Simulation summary

In3GaTe2Se2 in P3m1, neutral In vacancy (site 1 of 3), 32-atom cell by PBE+D3(BJ) (remark: doubtful: the moment doesn't fit the electron count, so bands are partly filled on this k-mesh) → total magnetization of the cell 0.555 μ_B, largest local spin magnetic moment μ_spin 0.038 μ_B